Compound & Space group & Case & Functional & Compression modulus [GPa] & lab value \\
\hline
PbB2ZrS3O3 & P1, No. 1 & - & SevenNet-l3i5 (machine-learned potential) & 30 & - \\
Cu2In2Sb & P-3m1, No. 164 & - & MACE-MPA-0 (machine-learned potential) & 54 & - \\
NiTa7 & P4/mmm, No. 123 & - & PET-OMat-S (machine-learned potential) & 192 & - \\
BaSrF4 & P4/mmm, No. 123 & - & SevenNet-l3i5 (machine-learned potential) & 63 & - \\
CoIr5Ni3 & P31m, No. 157 & - & PET-OMat-S (machine-learned potential) & 253 & - \\
Bi7SbO12 & P1, No. 1 & - & PBEsol & 27 & - \\
Ba2Sr2Bi2O & I4/mmm & - & vdW-DF3-opt1 & 39 & - \\
Sc4Cu3Ag & Im-3m, No. 229 & - & PET-OMAD-S (machine-learned potential) & 90 & - \\
ZrV3C2N2 & Pmmm, No. 47 & - & PBEsol & 301 & - \\
SrSi2 & P6_3/mmc, No. 194 & - & PET-OMat-S (machine-learned potential) & 52 & SrSi2 (SrSi2 type, P4332): bulk modulus 50.3 GPa \\
Nb2Co3Ni3 & C222 & - & PBEsol & 237 & - \\
CdHg5S4Se2 & P1, No. 1 & - & rVV10 & 29 & - \\
NiMgZn5 & P4/mmm, No. 123 & - & PBEsol & 83 & - \\
Ca2YS3 & P-3m1, No. 164 & - & HSE06 & 72 & - \\
MgAg5 & F-43m & - & r²SCAN & 86 & - \\
TiRh2Zn & P4/mmm, No. 123 & - & HSEsol & 221 & - \\
Ba2Cu2MnO2Se2 & I4/mmm, No. 139 & - & PBEsol & 75 & - \\
WMoPt2 & Cmmm, No. 65 & - & PBEsol & 314 & - \\
InB2N2P & I-4m2 & - & PBEsol & 189 & - \\
PdSe2 & Pa-3, No. 205 & at 8 GPa & PBEsol & 137 & - \\
Li4Ba2Ca2SbAs3 & Cm, No. 8 & - & MACE-MPA-0 (machine-learned potential) & 38 & - \\
WReTeSe3 & Pmn2_1, No. 31 & - & rVV10 & 44 & - \\
Li4Ge4AsP3 & R3m, No. 160 & - & PBEsol & 38 & - \\
Ta2MoWS8 & P1, No. 1 & - & rVV10 & 57 & - \\
YPt2Ag3 & Imm2, No. 44 & - & PBEsol & 144 & - \\
TiIrAgAl6 & P4mm & - & PBEsol & 103 & - \\
Sc8CuRuRh2 & I4/mmm, No. 139 & - & PET-MAD-S 1.6 (machine-learned potential) & 77 & - \\
Fe2SnPb & Imm2, No. 44 & - & PBEsol & 93 & - \\
CsNa2P & R-3m, No. 166 & - & PET-MAD-S 1.6 (machine-learned potential) & 15 & - \\
YMn2Cu & R3m, No. 160 & - & MACE-MPA-0 (machine-learned potential) & 82 & - \\
YInAl2N4 & I-4, No. 82 & - & HSE06 & 164 & - \\
Ta2VC3 & P4/mmm, No. 123 & - & PBEsol & 331 & - \\